| Crystal | Symmetry | Functional | Superconducting critical temperature Tc from the isotropic Eliashberg equations [K] |
|---|---|---|---|
| SnOsZrLi | No. 216 | isotropic Eliashberg theory in PBEsol | 4.5 |